Simulation summary

Within HISS, a Si dangling bond (backed by two O and one Si) with added CH3 near the interface of SiO2 on Si(001) (model 2) (0.9 Å into the amorphous SiO2 from interface 1) (remark: one site in one model; the defect moves or rebonds away from this site; the site was built around H, so may be tight; a lower structure may be missing; its depth differs with its charge; not checked against measurements) is found to have a passivation reaction energy (negative if exothermic) exchanging atoms with graphite and H2 molecules (Fermi level at mid-gap of Si) of -1.22 eV and a passivation reaction energy ΔEr (products minus reactants, CH₄ source, 1/2 H₂ by-product, EF at mid-gap of Si) of 0.24 eV.